gaseous MoF5(NiPr2)⁻, doublet, anion of: (diisopropylamido)pentafluoromolybdenum by ωB97X-D3(BJ) => highest Hirshfeld atomic spin density on any F atom 0.05, Hirshfeld α−β spin population on the diisopropylamido ligand -0.02
gaseous NbF5(NHMe2)⁻, doublet, anion of: (dimethylamine)pentafluoroniobium by ωB97X-D3(BJ) => highest Hirshfeld atomic spin density on any F atom 0.05, Hirshfeld spin population on the dimethylamine ligand 0.03